DFT results

Task: estimate the r²SCAN on HSE06 geometries result for a B-for-Si substitution in α-quartz SiO2 (charge 0, spin 1/2, about C1 symmetry, nucleus: B with 3 O at 1.37 Å, part of the defect, 2.39 Å from the atom with the most spin).
Answer: nuclear quadrupole coupling constant of ¹¹B 3.37 MHz and spin density integrated over the atom's Voronoi cell -0.003 electrons

Task: estimate the HSE06 on r²SCAN geometries result for an O atom (bonded to 2 Ga and 1 Zn; 3.05 Å from the defect) at an O vacancy (charge 0; the missing O was bonded to 2 Ga and 3 Zn; nearest metals Zn at 1.7 Å, Ga at 1.7 Å, Ga at 2.3 Å, Zn at 2.4 Å and Zn at 2.5 Å) in reduced-density amorphous InGaZnO4 (ρ = 5.53 g cm⁻³) (remark: such values missed their lab check; a learned potential made the glass).
Answer: NQCC C_Q for ¹⁷O 4.91 MHz